InGaZnO4 quenched into the amorphous state at 270 K ps⁻¹, O atom (bonded to 1 In, 2 Ga and 1 Zn; 3.37 Å from the defect) at an O vacancy (charge +2; the missing O was bonded to 1 Ga and 2 Zn; nearest metals Ga at 2.0 Å, Ga at 3.0 Å, Zn at 3.0 Å, Zn at 3.0 Å and Ga at 3.1 Å)
functional: HSE06 on r2SCAN geometries
remark: such values missed their lab check; a learned potential made the glass; includes a lasting rearrangement of the glass
quadrupole coupling C_Q of ¹⁷O: -1.27 MHz